Simulation summary

We ran DFT (r2SCAN) on a Zn atom (bonded to 4 O at 1.93 to 2.02 Å) in a-Ga-Zn-O (cation ratio Ga:Zn = 1:1) (pristine, quenched model 7) (remark: such values missed their lab check; a learned potential made the glass) and found that its C_Q (e²qQ/h) of ⁶⁷Zn is -18.5 MHz and its quadrupolar asymmetry parameter η_Q is 0.53.
We ran HSE06 on r2SCAN geometries on a Zn atom (bonded to 4 O; 3.32 Å from the defect) at an O vacancy holding one H (charge -1; as H on metal; the missing O was bonded to 3 Ga; nearest metals Ga at 1.5 Å, Ga at 1.9 Å, Ga at 2.0 Å, Zn at 2.5 Å and Zn at 3.4 Å) in a-Ga-Zn-O (cation ratio Ga:Zn = 1:2) (remark: such values missed their lab check; a learned potential made the glass; it may ionize in a larger cell; metals trap two of the electrons, and in HSE06 such forms are almost never as stable as charge +1) and found that its C_Q (e²qQ/h) of ⁶⁷Zn is 18.0 MHz.
When a Zn atom (bonded to 4 O; 2.33 Å from the defect) at interstitial H (charge -1; as a hydroxyl; nearest metals Zn at 2.2 Å, Zn at 2.3 Å, Zn at 2.3 Å, Zn at 2.4 Å and Zn at 2.5 Å) in amorphous Ga-Zn oxide (Ga:Zn = 1:5) is calculated with HSE06 on r2SCAN geometries (remark: such values missed their lab check; a learned potential made the glass; it may ionize in a larger cell; metals trap two of the electrons, and in HSE06 such forms are almost never as stable as charge +1), the C_Q (e²qQ/h) of ⁶⁷Zn is 37.7 MHz.
When a Zn atom (bonded to 4 O; 3.11 Å from the defect) at interstitial H (charge -1; as H on metal; nearest metals Zn at 1.5 Å, Zn at 1.8 Å, Zn at 2.1 Å, Zn at 2.7 Å and Zn at 3.1 Å) in a-In-Zn-O (cation ratio In:Zn = 1:3) is calculated with HSE06 on r2SCAN geometries (remark: such values missed their lab check; a learned potential made the glass; usually not the lowest form at this charge; the sign means little, as η is near 1), the C_Q (e²qQ/h) of ⁶⁷Zn is 14.8 MHz.
When a Zn atom (bonded to 3 O; 3.60 Å from the defect) at an O vacancy with one H 3.0 Å away (charge -1; as H on metal; the missing O was bonded to 2 In and 1 Zn; the metals nearest to the vacant site are In at 1.4 Å, In at 2.4 Å, Zn at 2.6 Å, Ga at 3.1 Å and In at 3.7 Å) in amorphous InGaZnO4 of low density (4.75 g/cm³) is calculated with LAK on r2SCAN geometries (remark: such values missed their lab check; a learned potential made the glass; metals trap two of the electrons, and in HSE06 such forms are almost never as stable as charge +1), the C_Q (e²qQ/h) of ⁶⁷Zn is 47.5 MHz.
When a Zn atom (bonded to 4 O; to 5 O without the defect; 3.87 Å from the defect) at an O vacancy holding one H (charge -1; as H on metal; the missing O was bonded to 4 Zn; nearest metals Zn at 1.7 Å, Zn at 1.8 Å, Zn at 2.3 Å, Zn at 3.2 Å and Zn at 3.4 Å) in a-In-Zn-O (cation ratio In:Zn = 1:2) is calculated with DFT (r2SCAN) (remark: such values missed their lab check; a learned potential made the glass; it may ionize in a larger cell; metals trap two of the electrons, and in HSE06 such forms are almost never as stable as charge +1; includes a lasting rearrangement of the glass; the sign means little, as η is near 1), the C_Q (e²qQ/h) of ⁶⁷Zn is 10.5 MHz and the quadrupolar asymmetry parameter η_Q is 0.97.